hydrogen-terminated 4H-SiC(000-1) with one C-H bond per top-layer C atom, etch step (*Si)CH3 → *SiH + CH2(g) (CH2 leaving; once the site has reacted with 2 H2), 0.98 nm² cell
functional: HSE06-D3(BJ)//r2SCAN+rVV10
remark: may include the relief of strain in an etched pit; on the hexagonally stacked one of this polytype's two terraces
computed thin-slab band gap including surface states after the reaction step and removal of any gaseous product: 3.41 eV
highest occupied energy level of the slab relative to vacuum after the reaction step and removal of any gaseous product: -4.64 eV
E_LUMO of the reacted slab (E_vac = 0, any gas product removed): -1.22 eV

sapphire (Al2O3), Te_O center, net spin 1 μB at charge +1 and 0 μB at charge 0
functional: HSE06
(+1/0) defect level above the top of the valence band: 3.69 eV
(+1/0) defect level below the bottom of the conduction band: 4.43 eV

gas-phase dissociation Pd(OH)(dmap)⁺ → Pd(dmap) + OH⁺, dmap: 1-dimethylamino-2-propoxo
functional: ωB97M-V//ωB97X-D3(BJ)
remark: not checked against measurements; the ion is at best metastable
dissociation energy at 0 K: 8.19 eV

adsorbed F atom on F-precovered Ir(211), precoverage 12.8 × 10¹⁴ cm⁻², 1.09 nm² cell
functional: r2SCAN+rVV10//rev-vdW-DF2
remark: the same calculation in rev-vdW-DF2 missed its lab check on clean surfaces
surface binding energy of the adsorbate, Eb (negative if bound): -2.82 eV
adsorption energy difference from the bare surface (positive if weaker): 1.37 eV